DFT results

## the aqueous conversion of [FeF3(OH)(H2O)2]⁻ (distorted octahedral, sextet) to [FeF3(OH)(H2O)]⁻ (trigonal bipyramidal, sextet), balanced by liquid water
PBE0-D3(BJ)/SMD//B3LYP-D4 with no outer waters results
remark: not checked against measurements
change in standard Gibbs free energy at 25 °C: -13.4 kJ mol⁻¹

## gas-phase reaction Al(CH3CH2CH2CH2)(CH3)2 → Al(C2H5)(CH3)2 + C2H4
r²SCAN-D4//PBE0-D3(BJ) results
remark: not checked against measurements
enthalpy of reaction at 298 K: 109.5 kJ mol⁻¹

## the reaction SiHI3* → SiI3* + H* on Si-terminated tetragonal MoSi2(112)
optB88-vdW//rev-vdW-DF2 results
remark: not checked against measurements; a pose with a barely broken bond is lower
reaction energy for separately adsorbed reactants and products: -1.32 eV

## tetragonal LuPt₂Si₂ (space group I4/mmm)
r2SCAN results
remark: not checked against measurements; the lattice has imaginary phonons at 295 K in one or more functionals
ballistic-limit conductance per cross-sectional area, current crossing the (001) plane: 0.722 ×10¹⁵ S/m²
ballistic-limit conductance per cross-sectional area, current crossing the (100) plane: 0.619 ×10¹⁵ S/m²
ballistic-limit conductance per cross-sectional area, current crossing the (110) plane: 0.606 ×10¹⁵ S/m²
ballistic-limit conductance per cross-sectional area, current crossing the (101) plane: 0.650 ×10¹⁵ S/m²
ballistic-limit conductance per cross-sectional area, current crossing the (111) plane: 0.625 ×10¹⁵ S/m²
mean ballistic G/A, averaged over all planes: 0.667 ×10¹⁵ S/m²

## amorphous form of InGaZnO₄, O atom (bonded to 1 In, 1 Ga and 1 Zn; 2.87 Å from the defect) at an O vacancy (charge 0; the missing O was bonded to 2 In, 1 Ga and 1 Zn; nearest metals Ga at 1.4 Å, In at 2.0 Å, Zn at 2.5 Å, In at 2.7 Å and Zn at 3.2 Å)
HSE06 on r²SCAN geometries results
remark: such values missed their lab check; a learned potential made the glass
¹⁷O QCC (C_Q): 5.34 MHz

## ferroelectric orthorhombic hafnium oxide, molybdenum incorporated on the hafnium sublattice (MoHf)
DD-RSH-CAM results
emission bandwidth at room temperature for electron capture by a center of charge +1: 0.73 eV

## Ru(0001) (clean surface), reaction Ru(tmm)(CO)3 → Ru(tmm)(CO)2* + CO* (Ru(tmm)(CO)3 = tricarbonyl(trimethylenemethane)ruthenium) at a full inhibitor layer of butanethiol (bound by BuSH → C4H9S* + ½ H2; 5.7 per nm²), cell footprint 1.57 nm², gas pressure set to 10 Pa
transition-state theory on optB88-vdW//r²SCAN+rVV10 results
remark: not checked against measurements; from a constrained structure, not a true saddle; the inhibitors move aside, over an unknown barrier; the top may be a constrained point on the way into the layer; with estimated vibrations
Arrhenius parameter Ea for the rate constant from the adsorbed state at 250 °C: 4.77 eV
log10[k(250 °C)/s⁻¹] for the adsorbed precursor state reacting: -33.5
lg of the reactive collision probability at the surface at 250 °C: -47.3

## B-tantalum pentoxide, boron interstitial defect (Bᵢ)
DD-RSH-CAM results
remark: a lower state may be missing; a further charge may be stable; this method missed its lab check
maximum stable charge state: 3 e
lower end of the stable charge-state range: 1 e

## isolated neutral Sn–Pb diatomic system, collision treated classically, repulsive wall only, lowest state found, as a function of relative translational energy
scalar-relativistic PBE0 results
remark: not checked against measurements
elastic momentum-transfer cross section Qm at 100 eV: 5.87 Å²
elastic momentum-transfer cross section Qm at 300 eV: 3.92 Å²
elastic momentum-transfer cross section Qm at 1000 eV: 2.29 Å²
elastic momentum-transfer cross section Qm at 3000 eV: 1.28 Å²

## W(110) (clean surface), reaction CF3C2H4SH → C3H4F3S* + H* (by S-H scission), cell footprint 1.13 nm², gas pressure set to 10 Pa
transition-state theory on r²SCAN+rVV10 results
remark: this method missed its lab check on sticking probabilities; an upper limit; no saddle was found
lg of the reactive collision probability at the surface at 250 °C: 0.0

## WC (space group P-6m2), Ru migration by the interstitial mechanism
RPBE on r²SCAN geometries results
remark: not checked against measurements
migration barrier within the (001) plane: 0.82 eV
upper-bound activation energy for migration in three dimensions: 3.48 eV
solution energy at the highest saddle point, relative to bulk Ru: 11.35 eV

## one Ir atom on free-standing graphene with a 555-777 divacancy
r²SCAN+rVV10 results
remark: not checked against measurements
penetration barrier through the sheet from the landing site: 1.80 eV

## the gas-phase reaction Rh(CO)3(NO) → Rh(CO)2(NO) + CO
a collision-limit estimate on r²SCAN-D4//PBE0-D3(BJ) results
remark: not checked against measurements
upper-limit estimate of log10(k∞ / s⁻¹) at T = 200 °C: 5.9
upper-limit estimate of log10(k∞ / s⁻¹) at T = 300 °C: 8.1
upper-limit estimate of log10(k∞ / s⁻¹) at T = 400 °C: 9.6

## clean (0001) surface of β-Si₃N₄, Cl atom (bonded to Si) of intact adsorbed SiCl4, coverage = 0.67/nm2
r²SCAN ΔSCF on r²SCAN+rVV10 geometries results
remark: its lab check passed, but had no case like this; the surface is metastable, as it has a lower form; at best metastable, as a reacted form is lower; less sure, as electrons probably drifted into a level that the hole pulls down
Cl 2p3/2 BE (vs. E_vac of the adsorbate-free surface, one-point calibration to experiment): 205.84 eV

## alpha-quartz silica, arsenic–oxygen complex (As_Si–Oᵢ), q = -1
r2SCAN results
net atomic charge from Bader analysis for one O atom 3.9 Å from the center of the defect: -1.62 e
net atomic charge from Bader analysis for one O atom 5.3 Å from the center of the defect: -1.61 e

## tetragonal ordered Ge₀.₂₅Si₀.₇₅ (space group P4̄m2), oxygen incorporated on the germanium sublattice (OGe), ordered alloy, at the chemical-potential limit that minimizes the defect formation energy, μ_O = -4.53 eV and μ_Ge = 0 eV referenced to the elements
r²SCAN with HSE06 band edges results
remark: not checked against measurements
charge-state 0 formation energy (EF at the VB maximum): 3.79 eV
charge-state -1 formation energy (EF at the VB maximum): 4.60 eV
formation energy with the Fermi level at midgap: 3.79 eV

## silver (Ag), substitutional sulfur dopant (SAg)
RPBE results
remark: the same calculation in PBEsol missed its lab check
V_rel: 0.5 Å³
slope of the defect formation energy versus biaxial strain in the (111) plane (tensile positive): -3 meV/%
strain derivative of the defect formation energy under uniaxial tension along [100]: 0 meV/%

## reaction Sc(acac)3* → Sc(CH3C(O)CHC(CH2)O)(acac)2* + H* on Al/Sc-terminated Al3Sc(111), acac: acetylacetonate
RPBE//rev-vdW-DF2 results
remark: this method puts whole depositions too far uphill
reaction energy for separately adsorbed reactants and products: 0.25 eV

## Ni_5 cluster on 1L-MoS₂, non-reacted adsorption configuration
rev-vdW-DF2 results
remark: the same calculation in r2SCAN+rVV10 missed its lab check
energy of the heaped or upright form less the flat-lying form: 0.56 eV

## hydroxyl-covered monoclinic ZrO₂(1̄11) with a bridging OH density of 4.5 × 10¹⁴ cm⁻², surface Zr atom (bonded to 6 O; 1.4 Å below the adsorbate-free surface's top heavy atom) beside reacted SiMe3Cl (split into C3H9Si (on O) and Cl (on Zr)), coverage = 0.75/nm2
r²SCAN ΔSCF on r²SCAN+rVV10 geometries results
remark: its lab check passed, but had no case like this; other products may be lower; less sure for a transition metal in a compound
Zr 3d5/2 CLS relative to the substrate component: 0.35 eV
ΔBE_initial(Zr 3d5/2) vs. substrate peak: 0.28 eV
Zr 3d5/2 core-level shift from the substrate line (final-state part only): 0.07 eV

## 4H-SiC (space group P63mc), P on Si's site next to interstitial H, 4H polytype, charge +1, spin 1/2, on the hexagonal site of Si, about C3v symmetry, nucleus: Si with 4 C at 1.87 to 1.92 Å, 3.15 Å from the atom with the most spin, mean of 6 alike
r²SCAN on HSE06 geometries results
remark: this charge is never the stable one; the isotropic part lacks core polarization
isotropic hyperfine interaction with the ²⁹Si nucleus: -8.85 MHz
A_dip(²⁹Si) (A∥ = A_iso + 2A_dip): -1.55 MHz

## cubic ruthenium aluminide (RuAl) (space group Pm3̄m), vacancy-assisted platinum migration, on the Ru sublattice, in a pair with one Ru vacancy
optB86b-vdW on r²SCAN geometries results
remark: not checked against measurements
vacancy–solute binding energy, positive for attraction: 0.12 eV

## hexagonal cadmium selenide (CdSe) (space group P6₃mc), γ-line for a rigid shift of 1/3[1̄21̄0] on the (101̄0) plane, slip plane in the smaller of the interplanar spacings, 1.25 Å
LDA on r²SCAN geometries results
remark: not checked against measurements
unstable SFE with both in-plane and out-of-plane relaxation: 954 mJ/m²

## second intermediate that forms as H₃PO₄ cleaves the Si–N bond of an aqueous Si(NH₂)(OH)₂-NH₂ cluster representing silicon nitride, 3 further explicit waters, etchant at 1 mol/L, associative path; at this point: adduct
B3LYP-D4/C-PCM results
Si(central)–N(leaving) bond length: 1.934 Å